Formula & Space group & Case & Theory & Remark & Surface energy per unit area [J/m²] \\
\hline
Li3Al2GaO6 & P31m & (10-10) surface, 9.3 Å film & DFT (r2SCAN) & doubtful: it includes the strain energy of another functional's geometry & 1.18 \\